{"compound": "high-temperature clinoenstatite (MgSiO3)", "system": "(001) surface plane, 9.8 Å thick film", "method": "r²SCAN+rVV10", "E_vac − E_CBM [eV]": 2.74}
{"compound": "PtAl2(100) slab", "space_group": "No. 140", "system": "12.2 Å thick film", "method": "PBEsol", "work function Φ [eV]": 4.07}
{"compound": "TiMoAl6", "space_group": "No. 12", "system": "neutral Mo-on-Al antisite (next to 8 Al, 2 Mo and 2 Ti), calculated in a cell of 24 atoms", "method": "rev-vdW-DF2", "near-Fermi-level density of states (DOS, window half-width ≈ 0.4 eV) [states/eV per atom]": 0.420}
{"compound": "Sn2GeSiO8", "space_group": "No. 47", "method": "HSE06@PBE", "calculated bandgap energy [eV]": 2.90}